First-principles data

* Ti3Cu2 (space group I4/mmm), external pressure of 4 GPa: r²SCAN volume strain εV -2.791 %
* Mg6TiO8 (space group Fm-3m), +1.5% uniaxial strain parallel to [001]: r²SCAN mean atomic volume 10.0 Å3/atom
* wurtzite-stannite MgCu2SiS4, -3.6% equibiaxial strain in (010), other strain components zero: HSE06 theoretical smallest valence-to-conduction band gap at the same k-point 3.429 eV; vs experiment: unstrained MgCu2SiS4 (orthorhombic, Pmn21): band gap 3.2 eV
* Y3ScC2Te2 (space group P3m1), fixed Y3ScC2Se2 cell: GGA-PBEsol phonon-limited basal-plane resistivity at 300 K 26.75 micro-ohm cm, c-axis ρe-ph at 300 K 98.69 micro-ohm cm, electron-phonon coupling strength λ 0.211, conduction-electron mean free path at 300 K 11.30 nm
* GeVAsO6 (space group P312): r2SCAN+rVV10 formation energy per atom -1.68 eV per atom
* ZnIn2SnN4 (space group I-42m): GGA-PBEsol polycrystalline shear modulus in the Voigt-Reuss-Hill approximation 57.83 GPa, E_Hill 152.6 GPa, stiffness matrix element C11 179.0 GPa, stiffness matrix element C12 119.4 GPa, stiffness matrix element C13 119.9 GPa, stiffness matrix element C33 188.6 GPa
* ordered CGe3.5Si1.5 (space group P3m1): HISS mean atomic volume 17.9 Å3/atom
* Ti2Ga (space group I4/mmm): HSE06 N(E) within ~0.2 eV of EF 0.412 states/eV per atom, Fermi velocity averaged over the Fermi surface 4.784 10⁵ m/s
* RaCu2Cl6 (space group Immm): GGA-PBEsol mean atomic volume 23.9 Å3/atom
* ordered Mg0.8Zn0.2Se (space group R3m): r²SCAN mean atomic volume 25.6 Å3/atom
* Pb7S5SeTe (space group R3m): GGA-PBEsol (remark: doubtful: the gap is so narrow that the bands may be inverted) conduction-band effective mass 0.12 m₀
* ordered Sc0.25In0.25Ga0.5N (space group P3m1): GGA-PBEsol minimum optical phonon frequency ω_min at the Γ point (imaginary modes negative) 76.23 cm-1, average lattice thermal conductivity at 300 K 47.02 W/mK, in-plane (⊥ c) lattice thermal conductivity at 300 K 58.17 W/mK, lattice thermal conductivity in the c direction at 300 K 24.71 W/mK, average κL at 300 K (isotopically pure) 48.83 W/mK
* rubidium azide (RbN3) (space group P4/mmm): SCAN mean atomic volume 19.2 Å3/atom
* Au5In (space group P-62m): LDA N(E) within ~0.2 eV of EF 0.288 states/eV per atom
* LaMg6Al2 (space group P4/mmm): GGA-PBEsol (remark: without LO-TO splitting) maximum zone-center phonon frequency (no LO-TO splitting) 368 cm-1
* Mo2OF8 (space group C2/m): vdW-DF-C09 highest spin magnetic moment among all atomic sites 0.757 μ_B